Crystal & Space group & Functional & Result \\
\hline
GaNaGeO₄ & R3 & derived from the study of a defect (r²SCAN, against HSE06's band edges), and from the study of self-trapping (r²SCAN, with the carrier's self-interaction removed) & reaction energy for replacement of a hole by a proton -1.53 eV \\
Cu₃MnAs₂ & P4mm & r2SCAN & G 32 GPa; Young's modulus 87 GPa \\
Dy₉Pr₆H₄O₁₅F₁₁ & Cm & r2SCAN & calculated density 7.37 g cm⁻³; decomposition energy (negative if stable) 33 meV per atom \\
La2CdPdO6 & P21/c & r2SCAN & formation enthalpy -2.34 eV atom⁻¹ \\